- C$_{6}$Mn$_{12}$Y in R$\bar{3}$m: DFT (r2SCAN) ΔE$_{f}$ 0.0 eV atom⁻¹
- Ag$_{5}$AlY$_{6}$ in Cmmm: DFT (r2SCAN) ΔE$_{f}$ -0.3 eV atom⁻¹